First-principles data

Formula	Space group	Case	Functional	Remark	Result
magnesium zinc nitride Mg2ZnN2	I4/mmm	(110) facet, Mg2ZnN2-terminated, with Mg2ZnN2 beneath, from the bulk band edges	HSE06 hybrid DFT	-	ionization potential 4.72 eV
θ-CuGa2	P4/mmm	neutral Ga vacancy, Ga-rich	r2SCAN meta-GGA	-	energy of formation with atoms fixed at their unrelaxed positions 1.11 eV; total moment difference (final − initial) 0.0 μB
CuSi2P3	Cc	copper-site vacancy (V_Cu), at the chemical potential limit most favorable to the defect	r²SCAN with HSE06 band edges	-	E_form at the VBM (q = 0) 1.08 eV; E_form at the VBM (q = -1) 1.13 eV
gallium arsenide (GaAs)	-	hydrogen-hydrogen pair (H_i–H_i)	HSE06 hybrid DFT	-	binding energy of the complex for E_F at the VBM (energy released on pairing) 0.43 eV; binding energy of the complex for E_F at midgap (energy released on pairing) 1.78 eV; binding energy of the complex for E_F at the CBM (energy released on pairing) 1.37 eV; binding energy of the complex for neutral pair from neutral constituents (energy released on pairing) 3.13 eV
1T-vanadium(II) chloride	-	neutral chlorine-site vacancy (v_Cl), Cl-rich regime	r²SCAN+U+rVV10	-	ΔE_f 4.51 eV
half-Heusler RhZrSb	-	selenium at the antimony position (Se_Sb)	r²SCAN with HSE06 band edges	further charges may be stable	(+1/0) thermodynamic transition level above the valence band edge 1.49 eV; donor ionization energy (+1/0) 0.05 eV
HfGe2O6	C2/c	excess electron self-trapped as a small polaron	r2SCAN meta-GGA	-	polaron binding energy 0.24 eV; energy level below the conduction band minimum 2.45 eV; lattice distortion energy 2.21 eV; hopping barrier 0.24 eV
ordered Ga0.5Al0.5N	Pmc21	(010) facet, GaN-terminated, with AlN beneath	r2SCAN meta-GGA	-	surface energy 1.93 J/m2
protactinium antimonide Pa3Sb4	I-43d	(211) facet, Sb-terminated, with Sb and Pa beneath	r²SCAN+rVV10	-	work function φ 4.71 eV
arsenic triselenide (As2Se3)	Pnma	aluminum at the arsenic position (Al_As), Wyckoff site 4c, atomic coordinates 0.37, 0.25, 0.96	r²SCAN+rVV10 with HSE06 band edges	further charges may be stable; The perfect crystal gains by a distortion that a defect or a carrier set off in another calculation, so it is probably unstable at 0 K, and these numbers are for the undistorted form	(0/−2) thermodynamic transition level above the valence band edge 1.14 eV; (0/−2) thermodynamic transition level below the conduction band edge 0.14 eV
Ga3ZnON3	P1	lithium at the zinc position (Li_Zn), 1a position with (x, y, z) = (0.16, 0.82, 0.25)	DD-RSH-CAM	further charges may be stable	acceptor ionization energy (0/−1) 1.26 eV; (0/−1) thermodynamic transition level below the conduction band edge 1.95 eV
V-Tc compound VTc	Pm-3m	(110) facet, VTc-terminated, with VTc beneath	r2SCAN meta-GGA	-	isotropic part of the surface stress tensor (positive for tension) 2.7 N/m
barium disulfide (BaS2)	C2/c	fluorine at the sulfur position (F_S), at the chemical potential limit most favorable to the defect	r²SCAN+rVV10 with HSE06 band edges	further charges may be stable	defect formation energy with E_F halfway between the VBM and CBM 1.30 eV
potassium yttrium fluoride KY3F10	Fm-3m	oxygen at the fluorine position (O_F), 32f site at (0.39, 0.39, 0.39)	r²SCAN with HSE06 band edges	-	ZPL (e⁻ capture at q = 0) 5.65 eV; lattice relaxation energy for electron capture by the 0 charge state 1.83 eV; average phonon energy for electron capture in charge state 0 43 meV; lower limit of the Huang-Rhys parameter for electron capture at q = 0 42.7; classical nonradiative multiphonon (NMP) barrier for electron capture in charge state 0 1.99 eV; emission maximum assuming radiative electron capture by a center of charge 0 3.82 eV
Fe2La2Si2C	C2/m	(001) facet, La-terminated, with Si beneath	r2SCAN meta-GGA	-	work function φ 2.50 eV
AgInP2Se6	P-31c	O on Se's site	r²SCAN+rVV10 with HSE06 band edges	-	(+1/0) thermodynamic transition level above the valence band edge 0.08 eV; donor ionization energy (+1/0) 1.37 eV